Calculations on the reaction MoO2Cl2 → MoO2Cl* + Cl* on hydroxyl-covered wurtzite ZnO(0001) (bridging OH coverage 5.6 nm⁻²) (slab cell with a surface area of 1.08 nm²) with r2SCAN+rVV10 (remark: this method missed its lab check on barriers; a higher saddle may lie on the way; a lower path may exist; other bonds change too; the polar slab has an unscreened field) yield an E_TS − E(separated reactants) of -3.42 eV.